{"compound": "a single Mg adatom on Ag(111)", "system": "unreacted with the surface", "method": "DFT (PBEsol)", "remark": "the same calculation in r2SCAN+rVV10 missed its lab check", "−E_ads, relative to the free atom (positive for stable adsorption) [eV]": 1.62}